Computed values

ordered CaSnSe₁.₅S₀.₅ in I4/mmm, tetragonal was studied in PET-MAD-S 1.6+D3(BJ) (machine-learned potential), where its formation energy from the elements equals -1.42 eV atom⁻¹.

Ba₂AlSnAs in P2₁/m, monoclinic was studied in r2SCAN meta-GGA, where its mean atomic volume equals 36.5 Å³ per atom.

Within r2SCAN+SOC, LaAg₅ in F4̄3m, cubic is found to have a DOS near E_F (about ±0.4 eV) of 0.486 states/eV per atom.

ordered Hg₀.₇₅Cd₀.₂₅Se₀.₃₇₅S₀.₁₂₅Te₀.₅ in Pm, monoclinic was studied in DFT (PBEsol), where its mixing enthalpy with respect to R3m Hg₃CdSe₂Te₂ and R3m Hg₃CdS₂Te₂ equals -2.477 meV per atom.

Zr₄NiGa in P4/mcc, tetragonal was studied in HSE06 hybrid DFT, where its calculated band-gap energy equals 0.00 eV.

Within HISS+SOC, the (10-10) surface of ThNiAl in P-62m (18.0 Å film) is found to have a vacuum work function of 3.04 eV.

Within optPBE-vdW, Mo₄GaGeC₂ in P6̄m2, hexagonal is found to have a DOS near E_F (about ±0.4 eV) of 0.589 states/eV per atom.

CoPt2O6 in P-31m was studied in PET-OMat-S (machine-learned potential), where its mean atomic volume equals 11.1 Å³ per atom.

Within r2SCAN+rVV10, a neutral yttrium antisite on the gold site (Y_Au) in Ba₂YAuO₆ in Fm3̄m, cubic (supercell size: 40 atoms) is found to have a calculated electronic gap between occupied and empty levels of 0.000 eV.

Within DFT-LDA, a tin substitutional on tantalum (Sn_Ta) (6-fold site) in ZrTa₄C₃ in P6₃/mmc, hexagonal (12.5% Sn substitution) is found to have a DOS near E_F (about ±0.4 eV) of 0.538 states/eV per atom.

Within HSE06 hybrid DFT, a BaAgVTe₃(001) slab in P2₁/m, monoclinic (t_film = 9.5 Å) (remark: doubtful) is found to have an E_vac − E_CBM of 4.61 eV.

Within HSE06 hybrid DFT, a chlorine substitutional on fluorine (Cl_F) in Cs₃TeO₃F₃ in R3, rhombohedral (sublattice concentration 1/9) is found to have a calculated width of the largest electronic gap close to E_F of 4.253 eV and a calculated electronic gap between occupied and empty levels of 4.253 eV.